First-principles data

potassium metastannate in #62, neutral K vacancy (V_K), 24-atom supercell, referenced to the pure elements | LDA | formation energy E_f 4.6 eV
MoAl₅ in #2, neutral Mo vacancy (V_Mo), Mo-rich limit, 36-atom supercell | PBEsol (remark: doubtful: it includes the strain energy of another functional's geometry) | formation energy E_f 3.0 eV